Calculated properties

Al10 Cu4 Ru1 (No. 166), biaxially strained by +2.4% in the (0001) plane, cell otherwise fixed; DFT-PBE; density of states within about 0.4 eV of the Fermi energy 0.350 states/eV per atom
Al1 Fe6 Sb1 Zr4 (No. 164), ferromagnetic order; DFT-PBEsol; density of states within about 0.4 eV of the Fermi energy 0.690 states/eV per atom; electron spin polarization in an energy window around E_F -7.88 %; highest spin moment of any atom 1.625 μ_B
ordered Ta0.5Nb0.5O2 (No. 14); RPBE; density of states within about 0.4 eV of the Fermi energy 0.467 states/eV per atom
Nb1 S1 Te1 (No. 187), P-6m2 atomic arrangement with 30% mixed pairs; rev-vdW-DF2 (remark: doubtful); density of states within about 0.4 eV of the Fermi energy 0.837 states/eV per atom